Computed values

Formula	Symmetry	System	Method	Remark	Result
hydroxylated monoclinic ZrO₂(1̄11) surface (4.5 bridging OH/nm²)	-	C atom (bonded to 2 C and S) of intact adsorbed PhSH, adsorbed at an areal density of 0.75/nm²	r²SCAN+rVV10	at best metastable, as a reacted form is lower	shortest C–C bond length 1.39 Å; largest bond length d(C–C) 1.40 Å; bond length d(C-S) 1.77 Å; z coordinate relative to the highest non-hydrogen atom of the slab without adsorbate 1.9 Å
zirconium diboride	P6/mmm	V_Zr–C complex	PBEsol on rescaled r²SCAN geometries	not checked against measurements	log10 of the vacancy concentration per host atom required to trap 50% of the C at 100 °C -26.0; log10 of the vacancy concentration per host atom required to trap 50% of the C at 400 °C -15.1; log10 of the vacancy concentration per host atom required to trap 50% of the C at 800 °C -10.1
Y-doped wurtzite AlN with Y on 33.3% of cation sites	-	(0001) layer under equibiaxial strain of -1%, one Al₃₂Y₁₆N₄₈ special quasi-random cell, domain-wall-free polarity inversion through the h-BN-like layered structure	r²SCAN+rVV10	not checked against measurements	barrier height for polarization switching 387.5 meV per formula unit; ΔE(reversed − initial), same dopant site occupancy 1.8 meV per formula unit
ligand substitution in water ([Au(C₃H₄N₂)(H₂O)]⁺ + C₃H₄N₂ ⇄ [Au(C₃H₄N₂)₂]⁺ + H₂O)	-	ligand, in any protonation state: imidazole	PBE0-D3(BJ)/SMD//B3LYP-D4 with 12 explicit outer waters	the same calculation in ωB97M-V/SMD missed its lab check; the method's mean absolute error on like measurements is 3.3 log units	binding constant expressed as log10 K at 25 °C 10.6
amorphous indium-zinc oxide (5:1 In:Zn)	-	O atom (neighbours Zn at 1.89 Å (which has 4 O), In at 2.07 Å (5 O), In at 2.14 Å (5 O), In at 2.34 Å (4 O); 2.79 Å from the defect) at an O vacancy (charge 0; the missing O was bonded to 3 In; nearest metals In at 1.5 Å, In at 1.9 Å, In at 2.7 Å, In at 2.8 Å and Zn at 2.9 Å)	LAK ΔSCF on r²SCAN geometries	not checked against measurements; a learned potential made the glass	oxygen 1s core-level binding energy minus its mean value in the film without defects 0.31 eV
polar o-phase (Pca21) HfO₂ (011) film with 8 layers of metal ions and vacuum on both sides	-	polar axis: c, adsorbates: none	LDA on r²SCAN+rVV10 geometries	not checked against measurements	bulk energy difference ΔE, parent phase minus monoclinic (P21/c) phase 48.6 meV per cation
CH₃C(CH₃)NCCH₃* → CH₃C(CH₃)N* + CH₃C* on Al-terminated Ni₂Al₃(101̄1)	-	-	harmonic transition-state theory on r²SCAN+rVV10//rev-vdW-DF2	the same calculation in rev-vdW-DF2 missed its lab check on barriers	log10 k_f(200 °C) in s⁻¹ 5.5; log10 k_f(300 °C) in s⁻¹ 7.1; log10 k_f(400 °C) in s⁻¹ 8.2; common logarithm of the rate constant of the back reaction in s⁻¹ per site, at 300 °C and unit coverages -9.8
2H-aluminum nitride	-	substitutional Ti impurity at the Al site (Ti_Al), charge 0, spin 1/2, about Cs symmetry, nucleus: Al with 4 N at 1.87 to 1.90 Å, 3.13 Å from the atom with the most spin, mean of 2 alike	HSE06 hybrid DFT	the sign means little, as η is near 1	e²qQ/h of ²⁷Al -1.71 MHz; η_Q 0.93
Ru(101̄1) slab with a single Pd-for-Ru substitution at 4.4 Å depth	-	-	BEEF-vdW on rescaled rev-vdW-DF2 geometries	the same calculation in rev-vdW-DF2 missed its lab check on pure metals	E_sub (Pd replacing Ru, solid Pd and Ru as references) 0.58 eV
α-cristobalite SiO₂(101) slab with 4.9 single Si–OH groups per square nanometer of surface	-	reaction O-GaEt2* + H2 → O-GaHEt* + C2H6 (co-reactant's ligand exchange; following O-H* + GaEt3 → O-GaEt2* + C2H6; the grafted Ga is bonded to one O and one OH of the surface), A_cell = 1.63 nm²	r²SCAN+rVV10	not checked against measurements	reactant E_ad (negative for exothermic adsorption) -0.08 eV; energy of the separated products relative to the separated reactants -0.38 eV; ΔE (separated reactants → adsorbed products, before desorption) -0.64 eV; energy cost of releasing the product molecule from the surface into the gas phase 0.27 eV
the reaction BF* + H* → HF* + B* on Rh(100)	-	-	rev-vdW-DF2	-	length of the breaking B-F bond in the transition state 1.69 Å; F···H distance in the TS geometry (bond making) 1.10 Å; magnitude of the TS imaginary frequency with the slab atoms held fixed 789 cm-1; Q_ads^TS (Bader, net) 0.28 e; zero-point vibrational energy correction to the forward reaction barrier -0.05 eV
fluorinated rutile SnO₂(110) (9.3 F/nm²)	-	reaction Sn* + F* + Ga(NMe2)3(g) → Sn(NMe2)* + GaF(NMe2)2(g) at a top Sn atom (originally bonded to 5 O and 1 F), 1.29 nm² slab cell	r²SCAN+rVV10	not checked against measurements; a ligand is more a radical than an anion; electrons also move or pair; its electronic state is in doubt; sensitive to the slab's thickness	reaction energy of the ligand's uptake -0.88 eV
amorphous InGaZnO4	-	Ga atom (bonded to 5 O; 3.44 Å from the defect) at an O vacancy holding one H (charge -1; as H on metal; the missing O was bonded to 1 In, 2 Ga and 1 Zn; nearest metals Ga at 1.5 Å, Zn at 1.7 Å, In at 2.4 Å, Ga at 2.5 Å and Ga at 2.9 Å)	HSE06 on r²SCAN geometries	such values missed their lab check; a learned potential made the glass; it may ionize in a larger cell; metals trap two of the electrons, and in HSE06 such forms are almost never as stable as charge +1; the sign means little, as η is near 1	⁷¹Ga QCC (C_Q) -15.3 MHz
diamond cubic silicon	-	Se–S defect pair (Se_Si–S_Si), charge +1, spin 1/2, about C3v symmetry, nucleus: Si with 1 S at 2.29 Å and 3 Si at 2.33 to 2.36 Å, with the most spin, mean of 3 alike	PBEsol on HSE06 geometries	probably depends on the cell's size; sensitive to the k-mesh; the isotropic part lacks core polarization	²⁹Si isotropic hyperfine coupling constant -12.5 MHz; b(²⁹Si) (A∥ = a + 2b) -4.93 MHz
reaction Cu(hfac)2(g) + 14 (CH3)2NNH2(g) → Cu(s) + 14 CH3NCH2(g) + 6 HCN(g) + 4 CO(g) + 13 H2(g) + 4 N2(g) + 12 HF(g)	-	hfac: hexafluoroacetylacetonate	r²SCAN+rVV10//rev-vdW-DF2	this method missed its lab check, putting depositions too far uphill	ΔE_elec of reaction 16.18 eV; reaction free energy at 200 °C with each gas at 1 bar -16.35 eV; reaction free energy at 300 °C with each gas at 1 bar -22.01 eV; reaction free energy at 400 °C with each gas at 1 bar -27.72 eV
aluminum (110) (clean starting surface, added oxygen coverage 1.1 nm⁻²)	-	recoil ejection of O from the surface, topmost O, bonded to 3 Al atoms of the slab, initial velocity along the outward normal, 0.90 nm² supercell, T = 0 K	PBEsol on r²SCAN geometries	the same calculation in r2SCAN missed its lab check on differences between elements' cohesive energies	frozen-geometry removal energy E_rem of neutral O 7.50 eV